Calculated properties

The point defect V_Se^{0} (site 2 of 4) in triclinic Se2S (P1, #1) (36-atom simulation cell) was studied in r²SCAN+D3(BJ), where its computed width of the largest electronic gap close to EF equals 1.411 eV and its computed highest occupied to lowest unoccupied eigenvalue gap equals 1.411 eV. A neutral C interstitial in Mg3ZrPt2 (Pmc21) (24-atom cell) was studied in DFT (r2SCAN), where its largest host-atom relaxation distance equals 0.240 Å.